crystal & case & theory & remark & carbon vibrational wavenumber in the fixed host (lowest of three modes) [cm^-1] & intermediate of the three vibrational eigenfrequencies of the C atom in a static host [cm^-1] & highest of the three C vibrational frequencies with host atoms fixed [cm^-1] \\
\hline
one additional C atom incorporated in an amorphous Al$_{60}$Ti$_{40}$ matrix & in one cell, at the highest saddle of the easiest endless path, with nearby atoms Al 1.99, Ti 2.01, Ti 2.02, Al 2.03 Å away & r2SCAN & a learned potential made the glass; no mode is imaginary here, as the unstable one also moves the host & 142 & 557 & 642 \\